amorphous SiO2 with 4.1 OH per nm², reaction Ru(C6H6)(chd) → Ru(C6H6)* + chd (Ru(C6H6)(chd) = (benzene)(1,3-cyclohexadiene)ruthenium) at a full inhibitor layer of bis(dimethylamino)dimethylsilane (bound by SiMe2(NMe2)2 + H* → SiC4H12N* + C2H7N; 2.1 per nm²), less one molecule per cell,, 1.45 nm² cell | optB88-vdW//r²SCAN+rVV10 (remark: not checked against measurements; from a constrained structure, not a true saddle; one patch of a glass that a learned potential made; the constraint may raise the top; the reference layer relaxed to a lower form; the slab has a lower form; the true top may be higher) | E_TS relative to the separated reactants 2.52 eV | activation barrier from the adsorbed state 3.61 eV | TS energy on the inhibited surface relative to that on the uninhibited surface, each at its best site 2.19 eV